{"compound": "La2TlAlO6", "space_group": "P4/mmm, No. 123", "method": "GGA-PBE", "computed lowest direct band-gap energy E_dir [eV]": 0.831}